Compound & System & Theory & Remark & Result \\
\hline
W on Ga's site with added H near the interface of amorphous SiO2 on amorphous InGaZnO4 (model 2) & 1.8 Å into the amorphous InGaZnO4 from interface 1 & HISS & one site in one model; a metastable level in HSE06; the glass itself may hold the carrier; the passivant doesn't stay bonded at the defect; includes a wider rearrangement of the stack; an unsure charge correction; not checked against measurements & Fermi level above the amorphous InGaZnO₄ VBM at which charge states +3 and +2 have equal formation energy 2.83 eV \\
C on O's site with added H near the interface of amorphous HfO2 on amorphous InGaZnO4 & 0.9 Å into the amorphous InGaZnO4 from interface 1 & DFT-r2SCAN & one site in one model; one charge is only metastable; the glass itself may hold the carrier; includes a wider rearrangement of the stack; an unsure charge correction; the same calculation in HSE06 missed its lab check & Fermi level above the amorphous InGaZnO₄ VBM at which charge states +5 and +4 have equal formation energy 2.48 eV; Fermi level above the amorphous InGaZnO₄ VBM at which charge states +5 and +3 have equal formation energy 1.90 eV \\
oxygen vacancy with incorporated selenium near the interface between amorphous Al₂O₃ and the amorphous InGaZnO₄ beneath it & 0.2 Å from interface 1 on the amorphous InGaZnO₄ side & HISS & one site in one model; a metastable level in HSE06; includes a wider rearrangement of the stack; the same calculation in HSE06 missed its lab check & Fermi level above the amorphous InGaZnO₄ VBM at which charge states +1 and 0 have equal formation energy 2.29 eV \\